We ran GGA-PBEsol on Rh2NaO4 [#62] and found that its formation energy is -1.08 eV/atom.
When the (103) surface of NdAu2Al2 [P4/nmm] is calculated with r²SCAN, the work function is 4.02 eV.
When interstitial aluminum in Al3ScN4 [#8] is calculated with the study of a defect (r2SCAN, against HSE06's band edges), the defect's formation energy in mid-gap, under the growth that favours it is 2.00 eV and the interstitial's formation energy in mid-gap, from its element is 1.79 eV.
When Sn8ZnPb7Te16 [#8] (start: r²SCAN) is calculated with GW (G0W0 from r2SCAN), the theoretical band gap is 0.31 eV.
When Ni12Y2Si7 [#174] is calculated with r²SCAN, the bulk modulus is 178 GPa.
We ran r²SCAN on TaTe4 [P4/mcc] and found that its density is 7.59 g/cm³, its energy above competing phases is 18 meV/atom, its cohesive energy is 3.68 eV/atom and its states at Fermi level is 0.27 per eV per atom.
We ran r²SCAN on a neutral antimony-site vacancy in SnPtSb [#10] (Sb-rich) and found that its formation energy is 2.76 eV.
We ran r²SCAN on the (100) Pt5AgSe8 surface [#216] and found that its surface energy is 0.60 J/m2.
We ran r²SCAN on the (101) Al8Fe4Zr surface [#139] and found that its surface energy is 1.94 J/m2.
When the (031) surface of Th2Al2C3 [Pnnm] is calculated with the study of adsorption in HSE06 (starting from r2SCAN's structures) (remark: at this coverage), the adsorption energy of H by HSE06 is -0.39 eV.
When the (001) surface of Ca2CrTaO6 [P21/c] (on: cation) is calculated with r2SCAN+U, the adsorption energy of NH3 on a metal or metalloid ion is -1.26 eV.
When NbCs2F6 [#164] is calculated with r²SCAN (remark: the magnetic order is undecided), the magnetic moment is 0.00 μB/atom.
When CrSr3N4 [#61] is calculated with r²SCAN, the shear modulus is 36 GPa and the Young's modulus is 93 GPa.
We ran a learned potential (on structures that it relaxed and DFT didn't) on Ti2CrO6 [#12] (ion: H, by: interstitial, directions: 1) and found that its migration barrier for interstitial H along the easiest path, by a learned potential is 0.693 eV.
We ran r2SCAN+U on SrMn2F6 [Pnma] and found that its shear modulus is 27 GPa and its Young's modulus is 73 GPa.
We ran r²SCAN on the (010) ZnCu2SiTe2S2 surface [#42] and found that its surface energy is 0.46 J/m2.